Crystal  Symmetry  Method  Result
GeGa2Te4  I-4m2  PBE  heat of formation -0.07 eV per atom
orthorhombic TaWN2  Imm2  PW91  DOS within ~0.2 eV of EF 0.356 states/eV per atom; avg. Fermi velocity vF 5.330 10⁵ m/s